Simulation summary

Mg₆ZnSe₇ (space group R3̄m) by DFT-PBEsol -> volume 20 A^3/atom
Ge₂InGaTe₅ (space group R3m) by DFT (LDA) -> volume 27 A^3/atom